B2HfO6Sr in R-3 / derived from HSE06, and from the study of self-trapping (r2SCAN, with the carrier's self-interaction removed), with any spin-orbit correction / calculated energy gap, corrected for any spin-orbit coupling, minus the depth of the self-trapped hole (STH) state measured from the VBM 4.72 eV